Calculated properties

r²SCAN + Boltzmann transport predicts that hcp Ru(10-10) roughened by a compact island of about half a monolayer of its own atoms (cut with its top layer 0.78 Å above the next, 92 Å² surface cell) (remark: this method missed its lab check) has a drift-momentum loss fraction 1 − p on electron scattering (specular = 0) of 0.851, a Δρ·d per surface, thick-film limit, averaged over current directions of 5.75 μΩ cm nm, an excess resistivity × film thickness per surface, thick-film limit, for current flow along [1-210] of 7.86 μΩ cm nm and an excess resistivity × film thickness per surface, thick-film limit, for current flow along [0001] of 3.66 μΩ cm nm.
LAK + Boltzmann transport predicts that CsCl-type RhAl(110) with an ordered adlayer of one H atom per primitive surface cell (minimal surface repeat unit) (remark: the same calculation in r2SCAN missed its lab check on pure metals; the layer's order was imposed; the layer has no moiré or disorder to scatter from) has a drift-momentum loss fraction 1 − p on electron scattering (specular = 0) of 0.095, a Δρ·d per surface, thick-film limit, averaged over current directions of 2.79 μΩ cm nm, an excess resistivity × film thickness per surface, thick-film limit, for current flow along [001] of 1.30 μΩ cm nm and an excess resistivity × film thickness per surface, thick-film limit, for current flow along [1-10] of 4.31 μΩ cm nm.
r²SCAN + Boltzmann transport predicts that bcc W(100) under a thin melt-quenched WO3 layer (layer of 45 atoms per nm², mean of 2 samples, 161 Å² surface cell) (remark: this method missed its lab check; a learned potential made the layer; the bare face reconstructs in this cell; a lower electronic state was found but not used) has a drift-momentum loss fraction 1 − p on electron scattering (specular = 0) of 0.785 and an excess resistivity × film thickness per surface, thick-film limit of 15.27 μΩ cm nm.
PBEsol + Boltzmann transport gives Ni-terminated δ-Ni2Si(100) with a flat, clean surface (cut with its top layer 0.63 Å above the next (Ni) layer, termination variant 1, primitive surface cell) (remark: the same calculation in r2SCAN missed its lab check on pure metals) a drift-momentum loss fraction 1 − p on electron scattering (specular = 0) of 0.570, a Δρ·d per surface, thick-film limit, averaged over current directions of 12.53 μΩ cm nm, an excess resistivity × film thickness per surface, thick-film limit, for current flow along [010] of 11.24 μΩ cm nm, an excess resistivity × film thickness per surface, thick-film limit, for current flow along [001] of 13.87 μΩ cm nm, a diffuse fraction (1 − p) for the unrelaxed atomic positions, 0 for mirror-like reflection of 0.542 and a resistivity increase due to surface scattering times film thickness, per surface, for thick films with specularity set to zero of 21.96 μΩ cm nm.